DFT results

We ran harmonic transition-state theory on r2SCAN+rVV10//rev-vdW-DF2 on the reaction cyclo[CH(SiI3)CHCHCHCH]* → (Cp)* + SiI3* on Si-terminated TaSi2(10-12) (remark: the same calculation in rev-vdW-DF2 missed its lab check on barriers) and found that its log10 of the forward rate coefficient in s⁻¹ at 200 °C is 2.3, its log10 of the forward rate coefficient in s⁻¹ at 300 °C is 4.5, its log10 of the forward rate coefficient in s⁻¹ at 400 °C is 6.0, its lg(k_rev/s⁻¹) at 300 °C, site-normalised, unit coverages is -2.1 and its log₁₀ of the surface reaction probability per collision from the gas phase at 300 °C is -1.5.
When CH3CO(ads) → CH3(ads) + CO(ads) on Ru(10-15) is calculated with harmonic transition-state theory on rev-vdW-DF2 (remark: this method missed its lab check on barriers), the log10 of the forward rate coefficient in s⁻¹ at 200 °C is 6.5, the log10 of the forward rate coefficient in s⁻¹ at 300 °C is 7.8, the log10 of the forward rate coefficient in s⁻¹ at 400 °C is 8.8 and the lg(k_rev/s⁻¹) at 300 °C, site-normalised, unit coverages is 0.5.
We ran harmonic transition-state theory on RPBE//rev-vdW-DF2 on Ti(NH)Cl* + H* -> Ti(NH)* + HCl* on N/Ti-terminated TiN (100) (remark: the saddle is only one stage's, and another may be higher; freeing the products takes more than this barrier; a lower minimum lies just before the saddle; DFT didn't follow the whole path; a reactant or product has no intact minimum) and found that its log10 of the forward rate constant in s⁻¹ at 200 °C, per site at unit coverages is -9.6, its log10 of the forward rate constant in s⁻¹ at 300 °C, per site at unit coverages is -5.4 and its log10 of the forward rate constant in s⁻¹ at 400 °C, per site at unit coverages is -2.5.
When the reaction SiCl4* → SiCl3* + Cl* on Rh(111) is calculated with harmonic transition-state theory on RPBE//rev-vdW-DF2 (remark: the saddle is mainly another motion than the bond's breaking; the reactant is unbound in this method, so this means little), the log10 of the forward rate coefficient in s⁻¹ at 200 °C is 5.3, the log10 of the forward rate coefficient in s⁻¹ at 300 °C is 6.5 and the log10 of the forward rate coefficient in s⁻¹ at 400 °C is 7.3.
When the elementary step CHC(C)O* + * → CC(C)O* + H* on Mo(321) is calculated with harmonic transition-state theory on RPBE//rev-vdW-DF2, the log10 of the forward rate coefficient in s⁻¹ at 200 °C is 3.8, the log10 of the forward rate coefficient in s⁻¹ at 300 °C is 5.5, the log10 of the forward rate coefficient in s⁻¹ at 400 °C is 6.7 and the lg(k_rev/s⁻¹) at 300 °C, site-normalised, unit coverages is 4.2.
We ran harmonic transition-state theory on RPBE//rev-vdW-DF2 on loss of one H atom from adsorbed CH2CHCHCH2 to the surface, forming CH2CHCHCH* and H*, on Si-terminated TiSi2 (C54) (111) and found that its log10 of the forward rate coefficient in s⁻¹ at 200 °C is 1.9, its log10 of the forward rate coefficient in s⁻¹ at 300 °C is 3.8, its log10 of the forward rate coefficient in s⁻¹ at 400 °C is 5.1 and its log₁₀ of the surface reaction probability per collision from the gas phase at 300 °C is -11.1.
We ran harmonic transition-state theory on RPBE//rev-vdW-DF2 on the reaction CH3NH(a) → CH3N(a) + H(a) on RhSi(011) in the MnP structure with Si termination (axes b < a < c) and found that its log10 of the forward rate coefficient in s⁻¹ at 200 °C is -5.9, its log10 of the forward rate coefficient in s⁻¹ at 300 °C is -2.7, its log10 of the forward rate coefficient in s⁻¹ at 400 °C is -0.5 and its lg(k_rev/s⁻¹) at 300 °C, site-normalised, unit coverages is 8.2.
When the reaction NbH(Cp)* → NbH* + (Cp)* on Si-terminated NbSi2(10-12) is calculated with harmonic transition-state theory on rev-vdW-DF2 (remark: this method missed its lab check on barriers; no saddle, and the path may rise further), the log10 of the forward rate coefficient in s⁻¹ at 200 °C is -14.2, the log10 of the forward rate coefficient in s⁻¹ at 300 °C is -9.5 and the log10 of the forward rate coefficient in s⁻¹ at 400 °C is -6.2.